| crystal | symmetry | theory | reflectance (450 nm) [%] | reflectance (550 nm) [%] | reflectance (633 nm) [%] | reflectance (650 nm) [%] |
|---|---|---|---|---|---|---|
| Ca2CuSn | P4/mmm | r2SCAN | 46 | 57 | 67 | 69 |